Hf3Zr3MnBi2 (space group P-62m) by r²SCAN -> states at Fermi level with spin-orbit coupling 0.47 per eV per atom
Hg<sub>2</sub>Ni<sub>2</sub>OF<sub>6</sub> (space group Fd-3m) by r²SCAN+U -> quadrupole coupling size (O) 0.0037 MHz, highest NQR line (O) 0.0011 MHz, field gradient Vzz (F) 5.37 ×10²¹ V/m², field gradient's asymmetry (F) 0.67
MgCoAs<sub>2</sub>O<sub>7</sub> (space group P2<sub>1</sub>/c) by r²SCAN+U -> volume 12.1 Å³ per atom
Ca<sub>3</sub>Ga<sub>2</sub>Si<sub>4</sub> (space group C2/m) by r²SCAN -> volume 21.0 Å³ per atom
C<sub>3</sub>H<sub>4</sub>KN<sub>3</sub>OS<sub>3</sub> (space group P-1) by r²SCAN+rVV10 -> bulk over shear modulus 2.30, longitudinal sound speed 3.92 km/s, transverse sound speed 2.06 km/s, mean sound speed 2.30 km/s, Debye temperature 287 K, minimum lattice thermal conductivity 0.79 W/(m K)
KH2Te (space group Cmcm) by HSE06 -> calculated band gap 0.00 eV
AuAsSe<sub>4</sub> (space group P-1) by r²SCAN+rVV10 -> volume 29.1 Å³ per atom
Zr<sub>2</sub>MnRu<sub>5</sub>B<sub>2</sub> (space group P4/mbm) by r²SCAN -> states at the Fermi level per eV per atom of its element (Zr 4d) 0.37, states at the Fermi level per eV per atom of its element (Mn 3d) 0.48, states at the Fermi level per eV per atom of its element (Ru 4d) 0.55, states at the Fermi level per eV per atom of its element (B 2p) 0.14
K<sub>2</sub>FePu<sub>3</sub>O<sub>12</sub> (space group C2/m) by r²SCAN+U -> sizes of spin moments (with spin-orbit coupling, Fe) 3.91 μB, net spin moment (with spin-orbit coupling) 9.81 μB per formula unit
YRhSn3 (space group I4mm) by r²SCAN -> permittivity at 633 nm (ε1) 0.47, permittivity at 633 nm (ε2) 25
DyMn<sub>12</sub> (space group I-4m2) by r²SCAN -> states at the Fermi level 0.36 per eV per atom
CrTiF6 (space group C2/m) by r²SCAN+U -> Curie temperature 25 K, mean field temperature 47 K, Curie Weiss temperature 31 K, magnon bandwidth 31 meV, spin wave stiffness 18 meV Å², exchange stiffness 0.28 pJ/m
In<sub>2</sub>Ir<sub>2</sub>O<sub>7</sub> (space group Fd-3m) by HSE06 -> calculated band gap 0.86 eV
AgGa<sub>3</sub>Al<sub>2</sub> (space group C2/m) by r²SCAN -> resistivity times mean free path along worst axis 12.0 ×10⁻¹⁶ Ω m²
Fe21Al2B6 (space group Fm-3m) by r²SCAN -> field gradient Vzz (Al) 0.00 ×10²¹ V/m², field gradient Vzz (B) 0.48 ×10²¹ V/m², field gradient's asymmetry (B) 0.00, quadrupole coupling size (B) 0.469 MHz, highest NQR line (B) 0.234 MHz
Y<sub>2</sub>Pd<sub>2</sub>Cu<sub>3</sub> (space group C2/m) by r²SCAN (remark: metallic, and in good metals electrons carry most of the heat) -> bulk over shear modulus 3.12, longitudinal sound speed 4.43 km/s, transverse sound speed 2.10 km/s, mean sound speed 2.36 km/s, Debye temperature 271 K, minimum lattice thermal conductivity 0.71 W/(m K)